GGA-PBEsol predicts that iodine at the tellurium position (site 1 of 2) in triclinic As2Sc6SeTe3 (P-1) (1 out of 9) has a ΔE_sub of 0.60 eV.
HSE predicts that tin at the aluminum position in hexagonal Al3Hf2Pd (P63/mmc) (1 out of 18) has a ΔE_sub of 0.63 eV.
BEEF-vdW gives antimony at the molybdenum position (site 3 of 4) in triclinic Mo4Se10Ta (P1) (1 out of 8) (remark: doubtful: it includes the strain energy of another functional's geometry) a ΔE_sub of 3.18 eV.
GGA-PBEsol predicts that zirconium at the scandium position (12-fold site) in monoclinic Al2Sc3Zn9 (C2/m) (1 out of 6) has a ΔE_sub of 0.28 eV.
r2SCAN+rVV10 gives Fe substituting for Si in Co2HfSi2 (I4/mmm) (1 in 10) a ΔE_sub of 2.87 eV.
r²SCAN predicts that palladium at the nickel position (site 1 of 4) in tetragonal In2Ni9Sn (P4/mmm) (1 out of 36) has a ΔE_sub of -0.22 eV.
r2SCAN+rVV10 predicts that silver at the cadmium position (site 2 of 3) in trigonal CdMgS2 (P3m1) (1 out of 9) has a ΔE_sub of 2.34 eV.
GGA-PBEsol predicts that silicon at the germanium position in rhombohedral GeLa2MgO6 (R-3) (1 out of 4) has a ΔE_sub of -3.14 eV.
HSE gives rhodium at the cobalt position in cubic AlCoIrMg (F-43m) (1 out of 8) a ΔE_sub of -1.95 eV.
r²SCAN predicts that mercury at the gallium position (4-fold site) in orthorhombic AgAl4Ca2Ga3 (C222) (1 out of 9) has a ΔE_sub of 0.34 eV.
GAM predicts that iron at the niobium position in trigonal C5NbSi4 (P3m1) (1 out of 7) (remark: doubtful: it includes the strain energy of another functional's geometry) has a ΔE_sub of -0.37 eV.
r²SCAN predicts that copper at the gold position in cubic Au3In4 (I-43d) (1 out of 12) has a ΔE_sub of 0.86 eV.
GGA-PBEsol predicts that indium at the calcium position in tetragonal BiCaIO2 (I4mm) (1 out of 5) has a ΔE_sub of 4.36 eV.
PET-OMAD-S (machine-learned potential) predicts that Sc substituting for Y in hcp Y (P63/mmc) (1 in 36) has a ΔE_sub of 0.11 eV.
HSE gives carbon at the nitrogen position (site 1 of 2) in monoclinic Hf3N6NbSc2 (C2/m) (1 out of 18) a ΔE_sub of 1.44 eV.
HSE gives copper at the magnesium position in tetragonal CdMgSe4Zn2 (I-42m) (1 out of 5) (remark: doubtful: it includes the strain energy of another functional's geometry) a ΔE_sub of 3.04 eV.